DFT results

At the PBEsol level, La-doped polar orthorhombic HfO2 (Pca2₁) with La on 6.25% of cation sites and charge-compensating vacancies on 1.56% of O sites ((001) epitaxial film, biaxial strain of +1%, alloy modelled by one Hf30La2O63 SQS, spatially uniform switching via a tetragonal structure) (remark: not checked against measurements; the tetragonal structure is no minimum here, so the path may pass by others) shows a switching barrier of 75.2 meV per formula unit, an energy of the reversed state relative to the start, with the dopants left in place of 38.1 meV per formula unit and a spontaneous polarization (half the charge switched along c) of 44.7 μC/cm².
According to LDA, orthorhombic Pca2₁ ZrO2 (biaxial strain -3% in the (101) film plane, domain-wall-free polarization switching through the t-phase) (remark: not checked against measurements) has a switching barrier of 34.3 meV per formula unit and a spontaneous polarization (half the charge switched along c) of 63.3 μC/cm².
At the LDA level, polar orthorhombic (Pca21) ZrO2 with Sr on 6.25% of the cation sites and Nb on 12.5% of the cation sites (stress-free, one quasi-random Zr26Nb4Sr2O64 cell, lowest unconstrained path found for polarization reversal in 32 formula units) (remark: not checked against measurements) shows a switching barrier of 11.2 meV per formula unit.
According to HSE06 on r2SCAN+rVV10 geometries, polar orthorhombic (Pca21) HfO2 with Y on 6.25% of the cation sites and compensating vacancies on 1.56% of the O sites, with the dopants filling adjacent cation planes in turn, normal to the polar phase's c axis (stress-free, Hf30Y2O63 cell, uniform polarization reversal with the polar and spacer layers swapping roles) (remark: not checked against measurements; may be too low, as this method's own top may lie elsewhere; another path to the same state is lower) has a switching barrier of 51.3 meV per formula unit.
At the HSE06 on r2SCAN+rVV10 geometries level, wurtzite-type Al0.67Sc0.33N with calcium substituted on 4.17% and hafnium on 4.17% of the cation sites (zero stress, one Al28Sc16Hf2Ca2N48 SQS supercell, best unconstrained minimum-energy path found for switching 48 f.u.) (remark: not checked against measurements) shows a switching barrier of 55.3 meV per formula unit.
At the LDA level, polar orthorhombic (Pca21) HfO2 with Sr on 6.25% of the cation sites and Ta on 12.5% of the cation sites (zero stress, one Hf26Ta4Sr2O64 SQS supercell, coherent switching path through the t-phase) (remark: not checked against measurements) shows a switching barrier of 55.9 meV per formula unit, an energy of the reversed state relative to the start, with the dopants left in place of -14.8 meV per formula unit and a spontaneous polarization (half the charge switched along c) of 54.0 μC/cm².
At the HSE06 on r2SCAN+rVV10 geometries level, polar orthorhombic (Pca21) HfO2 with Mg on 6.25% of the cation sites and Nb on 12.5% of the cation sites (stress-free, one quasi-random Hf26Nb4Mg2O64 cell, uniform polarization reversal with the polar and spacer layers swapping roles) (remark: not checked against measurements; may be too low, as this method's own top may lie elsewhere) shows a switching barrier of 21.6 meV per formula unit.
At the PBEsol level, wurtzite AlN with In on 16.7% of the cation sites and Y on 16.7% of the cation sites (stress-free, one quasi-random Al32In8Y8N48 cell, uniform polarization reversal through the layered hexagonal structure) (remark: not checked against measurements) shows a switching barrier of 221.0 meV per formula unit, an energy of the reversed state relative to the start, with the dopants left in place of -0.2 meV per formula unit and a spontaneous polarization (half the charge switched along c) of 116.5 μC/cm².
At the HSE06 on r2SCAN+rVV10 geometries level, Ga-doped polar orthorhombic ZrO2 (Pca2₁) with Ga on 6.25% of cation sites and charge-compensating vacancies on 1.56% of O sites ((001) layer under equibiaxial strain of +2%, one Zr30Ga2O63 special quasi-random cell, domain-wall-free switching through Pbcm with oxygen displaced across the cation layers) (remark: not checked against measurements) shows a switching barrier of 191.5 meV per formula unit.
At the HSE06 on r2SCAN+rVV10 geometries level, polar o-HfO2 with 6.25% of the cations replaced by Ti ((001) layer under equibiaxial strain of 0%, one Hf30Ti2O64 special quasi-random cell, domain-wall-free switching through Pbcm with oxygen displaced across the cation layers) (remark: not checked against measurements) shows a switching barrier of 183.6 meV per formula unit.
According to r2SCAN+rVV10, wurtzite GaN containing 33.3 at.% gadolinium relative to total cations ((0001) thin film, +3% epitaxial strain, one Ga32Gd16N48 SQS supercell, lowest unconstrained path found for ferroelectric switching of 48 f.u.) (remark: not checked against measurements) has a switching barrier of 48.0 meV per formula unit.
According to r2SCAN+rVV10, polar orthorhombic (Pca21) HfO2 with Al on 6.25% of the cation sites and Nb on 6.25% of the cation sites (uniform switching with polar-spacer interchange, (001) film, ε_biax = -2%, one quasirandom Hf28Al2Nb2O64 cell) (remark: not checked against measurements) has a switching barrier of 87.8 meV per formula unit, an energy of the reversed state relative to the start, with the dopants left in place of 9.3 meV per formula unit and a spontaneous polarization (half the charge switched along c) of 57.4 μC/cm².
According to PBEsol, Sr-doped polar orthorhombic Hf0.25Zr0.75O2 (Pca2₁) with Sr on 6.25% of cation sites and charge-compensating vacancies on 3.12% of O sites (zero stress, single Zr23Hf7Sr2O62 SQS, homogeneous polarization switching via Pbcm, O ions crossing the cation planes) (remark: not checked against measurements) has a switching barrier of 124.8 meV per formula unit, an energy of the reversed state relative to the start, with the dopants left in place of 0.3 meV per formula unit and a spontaneous polarization (half the charge switched along c) of 62.3 μC/cm².
At the LDA level, Gd-doped polar orthorhombic HfO2 (Pca2₁) with Gd on 6.25% of cation sites and charge-compensating vacancies on 1.56% of O sites ((111) thin film, -2% epitaxial strain, one Hf30Gd2O63 SQS supercell, lowest unconstrained path found for ferroelectric switching of 32 f.u.) (remark: not checked against measurements) shows a switching barrier of 38.0 meV per formula unit.
At the PBEsol level, Sc-doped polar orthorhombic HfO2 (Pca2₁) with Sc on 6.25% of cation sites and charge-compensating vacancies on 1.56% of O sites ((111) layer under equibiaxial strain of +3%, one Hf30Sc2O63 special quasi-random cell, domain-wall-free switching through Pbcm with oxygen displaced across the cation layers) (remark: not checked against measurements) shows a switching barrier of 179.6 meV per formula unit, an energy of the reversed state relative to the start, with the dopants left in place of -5.7 meV per formula unit and a spontaneous polarization (half the charge switched along c) of 73.7 μC/cm².
According to r2SCAN+rVV10, Ba-doped polar orthorhombic Hf0.5Zr0.5O2 (Pca2₁) with Ba on 6.25% of cation sites and charge-compensating vacancies on 3.12% of O sites ((001) thin film, 0% epitaxial strain, one Hf15Zr15Ba2O62 SQS supercell, lowest unconstrained path found for ferroelectric switching of 32 f.u.) (remark: not checked against measurements) has a switching barrier of 24.1 meV per formula unit.
At the r2SCAN+rVV10 level, orthorhombic Pca2₁ Hf0.5Zr0.5O2 ((101) thin film, +2% epitaxial strain, one Hf16Zr16O64 SQS supercell, lowest unconstrained path found for ferroelectric switching of 32 f.u.) (remark: not checked against measurements; its saddle is one of uniform reversal) shows a switching barrier of 41.8 meV per formula unit.
At the PBEsol level, polar orthorhombic (Pca21) ZrO2 with N on 3.12% of the anion sites and compensating vacancies on 1.56% of the O sites ((111) film at 0% biaxial strain, Zr32O61N2 cell, uniform polarization reversal through the tetragonal structure) (remark: not checked against measurements) shows a switching barrier of 32.6 meV per formula unit, an energy of the reversed state relative to the start, with the dopants left in place of 11.1 meV per formula unit and a spontaneous polarization (half the charge switched along c) of 49.8 μC/cm².
According to HSE06 on r2SCAN+rVV10 geometries, wurtzite-type GaN with calcium substituted on 16.7% and zirconium on 16.7% of the cation sites ((0001) thin film, -2% epitaxial strain, one Ga32Ca8Zr8N48 SQS supercell, lowest unconstrained path found for ferroelectric switching of 48 f.u.) (remark: not checked against measurements) has a switching barrier of 57.7 meV per formula unit.
According to r2SCAN+rVV10, wurtzite ZnO containing 8.33 at.% calcium relative to total cations ((0001) thin film, 0% epitaxial strain, one Zn44Ca4O48 SQS supercell, lowest unconstrained path found for ferroelectric switching of 48 f.u.) (remark: not checked against measurements) has a switching barrier of 59.1 meV per formula unit.
According to r2SCAN+rVV10, polar orthorhombic (Pca21) HfO2 with Ca on 6.25% of the cation sites and W on 6.25% of the cation sites (stress-free, one quasi-random Hf28Ca2W2O64 cell, uniform polarization reversal through the tetragonal structure) (remark: not checked against measurements) has a switching barrier of 48.8 meV per formula unit, an energy of the reversed state relative to the start, with the dopants left in place of -9.0 meV per formula unit and a spontaneous polarization (half the charge switched along c) of 53.3 μC/cm².